Simulation summary

Task: estimate the SevenNet-0 (machine-learned potential) result for LiMgN3O6 in No. 160.
Answer: atomic volume 12.1 Å³/atom

Task: estimate the LDA result for Mg2NH in No. 166.
Answer: atomic volume 10.6 Å³/atom

Q: What does optB88-vdW give for ordered ZnS0.5Se0.5 in No. 160 (-1% biaxial strain in the (0001) plane)?
A: The atomic volume is 21.8 Å³/atom.

Q: What does WC give for the Ba-Sr-Au-Ag compound BaSrAuAg in No. 216?
A: The atomic volume is 28.1 Å³/atom.

Q: What does MACE-MPA-0 (machine-learned potential) give for ZnHgSe2 in Cm?
A: The atomic volume is 27.1 Å³/atom.

Q: What does r2SCAN+rVV10 give for the Fe-Ga compound Fe7Ga in No. 139 (-1.5% biaxial strain in the (110) plane)?
A: The atomic volume is 11.7 Å³/atom.

Q: What does AM05 give for InAl3P2As2 in R3m?
A: The atomic volume is 22.9 Å³/atom.

Q: What does rVV10 give for Ge2SSe2Te in No. 156?
A: The atomic volume is 24.5 Å³/atom.